Computed values

Task: estimate the HSE06-D3(BJ)//r2SCAN+rVV10 result for the reaction O-Ru(C5H5)* + H2O → O-Ru(OH)* + CpH (co-reactant's ligand exchange; following O-H* + RuCp2 → O-Ru(C5H5)* + CpH; the grafted Ru is bonded to one O and one OH of the surface) on α-cristobalite SiO₂(101) with 4.9 single Si-OH groups per nm² (A = 1.63 nm² per surface cell) (remark: r2SCAN+rVV10 missed its lab check on barriers; a lower path may exist; a spin crossing wasn't calculated).
Answer: energy barrier measured from the adsorbed state 1.65 eV, E_TS − E(separated reactants) 0.70 eV, reverse activation barrier with an intermediate as starting state 0.49 eV and maximum uphill energy along the full pathway through desorption, from any state to any later one 3.29 eV